Task: estimate the PBEsol result for Lu2MgSnO6 (space group P4/mmm).
Answer: average volume per atom 11.8 Å³/atom

Q: What does PBEsol give for NaYF4 (space group R-3m)?
A: The average volume per atom is 13.7 Å³/atom.